First-principles data

formula; symmetry; system; theory; remark; result; experiment
HfSSe; No. 156; two-dimensional (2D) nanosheet, 3-layer stack; PBE+D3(BJ); -; reciprocal of the direction-averaged inverse hole effective mass 0.212 m0; -
beta-tin(IV) nitride; -; (0001) surface plane, t_film = 6.9 Å; HSE; -; calculated minimum direct energy gap 0.960 eV; bulk Sn3N4 (γ, spinel, Fd-3m): band gap 1.55 eV
Si2GeO6; No. 5; -; PBE+D3(BJ); doubtful: it includes the strain energy of another functional's geometry; ΔE_mix vs. P3221 SiO2 and P3221 GeO2 12.81 meV per atom; -
YSc3In2N6; C2/m; (100) surface, 4.9 Å film; LDA; doubtful: it includes the strain energy of another functional's geometry; E_surf 2.54 J/m²; -
TiTaSi2; No. 187; (010) surface plane, t_film = 5.8 Å; GGA-PBEsol; -; calculated bandgap 0.00 eV; -
HfZrS3Se; No. 156; point defect Bi_{Se}, 1 in every 4 substituted; GGA-PBEsol; -; calculated highest occupied to lowest unoccupied eigenvalue gap 0.000 eV; -
ordered PdSi0.25Ge0.75; No. 11; -; GGA-PBEsol; -; "unit-cell parameter a 5.719 Å; length of lattice vector b 3.496 Å; lattice parameter c 12.40 Å; β (conventional cell) 90.11 deg"; -
MgHgZnTe3; P3m1; (11-20) surface, 6.7 Å film; HSE06@PBE; -; electron affinity 3.44 eV; -